Simulation summary

At the PBEsol on r²SCAN geometries level, vacancy-assisted rhodium migration in hexagonal Ru (No. 194) (on Ru's site, paired with a vacancy of Ru) (remark: not checked against measurements) shows an activation energy for migration within the (001) plane of 2.42 eV, an upper bound on the 3D migration barrier of 2.45 eV, a highest saddle-point energy for solute jumps, relative to the most stable solute–vacancy pair of 2.30 eV and a solute–vacancy binding enthalpy at 0 K (positive when the pair is bound) of 0.12 eV.
At the optB86b-vdW on r²SCAN geometries level, Cu migration by the vacancy mechanism in PtAl2 (Fm-3m) (on Al's site, paired with a vacancy of Al) (remark: not checked against measurements; activation energies built on it missed their lab check) shows a migration barrier in all three dimensions of 0.85 eV and a highest saddle-point energy for solute jumps, relative to the most stable solute–vacancy pair of 0.64 eV.
At the r2SCAN level, diffusion of the pair of substitutional Ta and a vacancy on Si sites along the (112)[1-10] symmetric tilt grain boundary in C11b WSi2 (remark: not checked against measurements) shows an activation energy for migration along [11-1] of 5.23 eV.
According to optB86b-vdW on r²SCAN geometries, Rh migration by the interstitial mechanism in ZrC (Fm-3m) (remark: not checked against measurements) has a migration barrier in all three dimensions of 1.45 eV, a dissolution energy of Rh at the rate-limiting saddle point (reference: bulk rhodium) of 7.82 eV, an energy of the true interstitial relative to the lowest-energy configuration, in which it occupies a host site of 0.95 eV and a direct interstitial hopping barrier (no intermediate substitutional configuration) of 0.50 eV.
According to PBEsol on r²SCAN geometries, vacancy-assisted scandium migration in orthorhombic NiSi (No. 62) (on Ni's site, paired with a vacancy of Ni, axes b < a < c) (remark: not checked against measurements; an upper bound; activation energies built on it missed their lab check) has an E<sub>m</sub> along [010] of 2.51 eV, an upper bound on the 3D migration barrier of 3.11 eV and a highest saddle-point energy for solute jumps, relative to the most stable solute–vacancy pair of 0.64 eV.
According to RPBE, diffusion of the interstitial H along the coincidence interface of NiAl(110) with O-terminated α-quartz SiO2(0001) (matched at 15:8 surface cells, rotated by 30°, SiO2 strained by 2.9% and 0.8%) (remark: the same calculation in r2SCAN missed its lab check; an idealized interface; some host atoms leave their sites in the lowest form) has an activation energy for migration along [1-10] of 1.16 eV, a minimum migration barrier over directions, relative to the bulk value of 0.23 eV and a migration barrier in the easiest direction minus the bulk's, plus the segregation energy of -1.13 eV.
According to optB86b-vdW on r²SCAN geometries, vacancy-assisted gold migration in hexagonal NbN (No. 187) (on Nb's site, paired with a vacancy of Nb) (remark: not checked against measurements; activation energies built on it missed their lab check) has an activation energy for migration within the (001) plane of 2.52 eV, an upper bound on the 3D migration barrier of 3.49 eV and a highest saddle-point energy for solute jumps, relative to the most stable solute–vacancy pair of 1.79 eV.
According to PBEsol on r²SCAN geometries, vacancy-assisted silicon migration in hexagonal Ta<sub>2</sub>AlC (No. 194) (on Al's site, paired with a vacancy of Al) (remark: not checked against measurements; activation energies built on it missed their lab check) has an activation energy for migration within the (001) plane of 0.74 eV and a highest saddle-point energy for solute jumps, relative to the most stable solute–vacancy pair of 0.54 eV.
According to PBEsol on r²SCAN geometries, interstitial iron diffusion in hexagonal VN (No. 187) (remark: not checked against measurements) has a migration barrier in all three dimensions of 2.21 eV and a dissolution energy of Fe at the rate-limiting saddle point (reference: bulk iron) of 9.71 eV.
At the r2SCAN level, vacancy-assisted zinc migration in trigonal W<sub>2</sub>C (No. 162) (on W's site, paired with a vacancy of W) (remark: not checked against measurements; activation energies built on it missed their lab check) shows an E<sub>m</sub> along [001] of 2.92 eV, an upper bound on the 3D migration barrier of 3.33 eV and a highest saddle-point energy for solute jumps, relative to the most stable solute–vacancy pair of 2.44 eV.
According to PBEsol on r²SCAN geometries, vacancy-assisted rhenium migration in cubic RuTi (No. 221) (on Ru's site, paired with a vacancy of Ru) (remark: not checked against measurements; activation energies built on it missed their lab check) has a migration barrier in all three dimensions of 4.45 eV and a highest saddle-point energy for solute jumps, relative to the most stable solute–vacancy pair of 4.45 eV.
According to PBEsol on r²SCAN geometries, vacancy-assisted magnesium migration in orthorhombic TiSi<sub>2</sub> (No. 63) (on Si's site, paired with a vacancy of Si, axes a < c < b) (remark: not checked against measurements; activation energies built on it missed their lab check) has an E<sub>m</sub> along [100] of 0.65 eV, an upper limit of the migration energy within the (010) plane of 0.69 eV, an upper bound on the 3D migration barrier of 2.04 eV and a highest saddle-point energy for solute jumps, relative to the most stable solute–vacancy pair of 0.05 eV.
According to r2SCAN, vacancy-assisted lithium migration in orthorhombic RhSi (No. 62) (on Si's site, paired with a vacancy of Si, axes b < a < c) (remark: not checked against measurements; activation energies built on it missed their lab check) has an E<sub>m</sub> along [010] of 0.74 eV, an upper bound on the 3D migration barrier of 1.65 eV and a highest saddle-point energy for solute jumps, relative to the most stable solute–vacancy pair of 0.34 eV.
At the RPBE level, diffusion of the pair of substitutional Al and a vacancy on Ta sites along the (10-11) twin boundary in WC-type TaN (remark: not checked against measurements) shows an activation energy for migration along [1-210] of 2.54 eV and an activation energy for migration along [10-1-2] of 3.66 eV.
At the r2SCAN level, Ni migration by the vacancy mechanism in NbB2 (P6/mmm) (on Nb's site, paired with a vacancy of Nb) (remark: not checked against measurements; the ideal crystal is unstable in this method; activation energies built on it missed their lab check) shows an activation energy for migration within the (001) plane of 4.69 eV, an upper bound on the 3D migration barrier of 7.25 eV and a highest saddle-point energy for solute jumps, relative to the most stable solute–vacancy pair of 4.69 eV.
At the PBEsol level, diffusion of the pair of substitutional Zn and a vacancy on Si sites along the coincidence interface of tetragonal MoSi2(110) with Ti-terminated TiN(111) (matched at 4:9 surface cells, rotated by 0.1°, TiN strained by 0.9% and 0.6%) (remark: the same calculation in r2SCAN missed its lab check; an idealized interface) shows an activation energy for migration along [-111] of 1.97 eV, an E<sub>m</sub> in the plane, perpendicular to [-111] of 1.97 eV and a minimum migration barrier over directions, relative to the bulk value of 1.38 eV.